Computed values

With GGA-PBEsol, we obtain for antiperovskite Mn₃AlN a magnetic moment per atom of 0.55 Bohr magnetons per atom.
With PBE+U, we obtain for EuRuIrP₂ (P3₂21, #154) a magnetic moment per atom of 1.40 Bohr magnetons per atom.
With WC, we obtain for Ba₂LaRuO₆ (C2/m, #12) (at 5 GPa) a magnetic moment per atom of 0.30 Bohr magnetons per atom.
With GGA-PBEsol, we obtain for Li₁₂Mn₄SO₁₁ (Amm2, #38) (remark: not the ground state) a magnetic moment per atom of 0.56 Bohr magnetons per atom.
Calculations on Cd₃NiCr₈O₁₆ (Cm, #8) with PBE+U yield a magnetic moment per atom of 0.07 Bohr magnetons per atom.
With GGA-PBEsol, we obtain for cubic SrRuO3 (Pm-3m) a magnetic moment per atom of 0.28 Bohr magnetons per atom. Experimentally, SrRuO3 (orthorhombic) has a saturation moment per atom of 0.28 μB (low temperature).
Calculations on fcc Co with RPBE yield a magnetic moment per atom of 1.72 Bohr magnetons per atom. When it is measured, the saturation moment per atom is 1.74 μB (fcc, saturation magnetization).
Calculations on ordered Nb₀.₅Ta₀.₅Co (P4/mmm, #123) with revPBE yield a magnetic moment per atom of 0.87 Bohr magnetons per atom.
Calculations on MnAuSb (F-43m) (on the lattice of MnPtSb) with GGA-PBEsol yield a magnetic moment per atom of 1.50 Bohr magnetons per atom.
With vdW-DF-cx, we obtain for ordered TiCl₁.₅I₁.₅ (Pm, #6) (+2.25% uniaxial strain along [010], other dimensions held) a magnetic moment per atom of 0.00 Bohr magnetons per atom.
With GGA-PBEsol, we obtain for Sr₂MnN₂F₂ (I4/mmm, #139) (at 10 GPa) a magnetic moment per atom of 0.21 Bohr magnetons per atom.
With GGA-PBE, we obtain for Heusler Ni2FeSi (Fm-3m) a magnetic moment per atom of 0.77 Bohr magnetons per atom.